DFT results

Task: estimate the r²SCAN+rVV10 result for monoclinic Ba₃Cu₂Sb₄ (C2/m).
Answer: interband part of Im ε(ω) at a photon energy of 0.5 eV 17, interband part of Im ε(ω) at a photon energy of 0.75 eV 25, interband part of Im ε(ω) at a photon energy of 1 eV 21, interband part of Im ε(ω) at a photon energy of 1.25 eV 19, interband part of Im ε(ω) at a photon energy of 1.5 eV 19 and interband part of Im ε(ω) at a photon energy of 2 eV 12

Q: What does DFT (r2SCAN) give for tetragonal Sc₅Mg₂ (I4/mmm)?
A: The interband part of Im ε(ω) at a photon energy of 3 eV is 12 and the interband part of Im ε(ω) at a photon energy of 5 eV is 3.3.

Task: estimate the DFT (r2SCAN) result for tetragonal Y₂PdPt₄Al₃ (P4̄m2).
Answer: interband part of Im ε(ω) at a photon energy of 0.5 eV 86, interband part of Im ε(ω) at a photon energy of 0.75 eV 55, interband part of Im ε(ω) at a photon energy of 1 eV 39, interband part of Im ε(ω) at a photon energy of 1.25 eV 26, interband part of Im ε(ω) at a photon energy of 1.5 eV 21 and interband part of Im ε(ω) at a photon energy of 2 eV 16

Task: estimate the DFT (r2SCAN) result for hexagonal CuS.
Answer: interband part of Im ε(ω) at a photon energy of 3 eV 5.6 and interband part of Im ε(ω) at a photon energy of 5 eV 8.4

Q: What does DFT (r2SCAN) give for monoclinic Mg₃InGa (P2₁/m)?
A: The interband part of Im ε(ω) at a photon energy of 3 eV is 5.9 and the interband part of Im ε(ω) at a photon energy of 5 eV is 1.1.

Task: estimate the DFT (r2SCAN) result for tetragonal Ba₂SbO₂Se₂ (I4/mmm).
Answer: interband part of Im ε(ω) at a photon energy of 0.5 eV 0.00, interband part of Im ε(ω) at a photon energy of 0.75 eV 0.00, interband part of Im ε(ω) at a photon energy of 1 eV 0.00, interband part of Im ε(ω) at a photon energy of 1.25 eV 0.00, interband part of Im ε(ω) at a photon energy of 1.5 eV 0.07 and interband part of Im ε(ω) at a photon energy of 2 eV 1.7

Q: What does DFT (r2SCAN) give for tetragonal Mg₂Rh₂IrZn₅ (P4/mbm)?
A: The interband part of Im ε(ω) at a photon energy of 3 eV is 12 and the interband part of Im ε(ω) at a photon energy of 5 eV is 7.9.

Task: estimate the DFT (r2SCAN) result for orthorhombic La₂Pd₃As (Fmmm).
Answer: interband part of Im ε(ω) at a photon energy of 3 eV 13 and interband part of Im ε(ω) at a photon energy of 5 eV 7.8